Benchmark for U2Fe3Si (P63/mmc)

Lattice constant c
- calculated, DFT-PBEsol: 7.319 Å
- expt.: 7.717 Å (MgZn2 type)

Lattice constant a
- calculated, DFT-PBEsol: 5.074 Å
- expt.: 5.145 Å (MgZn2 type)